First-principles data

At the r2SCAN+rVV10 on r2SCAN geometries level, one additional Rh atom in an sp²-bonded amorphous BN network (charge state -1, E_F at midgap, averaged over the lowest-energy site of each cell) (remark: not checked against measurements; the glass is a bond-switching model; the glass settled further in some cells) shows a solution energy relative to bulk Rh of 1.37 eV and a solution energy relative to a free Rh atom of -4.42 eV. According to PBEsol on r2SCAN geometries, vanadium at the Al position in Ti2AlN (P63/mmc) (remark: not checked against measurements) has a dissolution energy of V with elemental bulk V and Al as reference states of 1.52 eV. At the RPBE on rescaled r2SCAN geometries level, the V_N–S complex in tantalum heminitride (P-31m) (lowest-energy V_N site, S neighbors: 6 Ta, incl. E_f(V_N), μ_S from S2(g), μ_N from pure N) (remark: not checked against measurements) shows a heat of solution without zero-point correction of 2.55 eV and a dissolution energy with r2SCAN zero-point correction of 2.62 eV. At the optB86b-vdW on r2SCAN geometries level, Rh at the Co position in cobalt disilicide (Fm-3m) (remark: not checked against measurements) shows a dissolution energy of Rh with elemental bulk Rh and Co as reference states of 0.11 eV.